LuPdGa (space group Pnma); r2SCAN; unscreened Drude plasma frequency ħω_p: 4.45 eV; lowest principal unscreened plasma frequency: 3.51 eV; lowest plasmon excitation energy: 14.02 eV; plasmonic quality factor −ε1/ε2 at 633 nm: 0.40; solar absorptance at zero transmittance: 38 %; visible transmittance T_vis at a film thickness of 10 nm: 35 %